Compound & Theory & Adsorption energy E_ads of O at 1/4 monolayer [eV] & Differential O adsorption energy from 1/4 to 1/2 ML [eV] \\
\hline
O on 2 ML Co/Ni(111) under -2% strain & RPA (GPAW) & -2.52 & -1.22 \\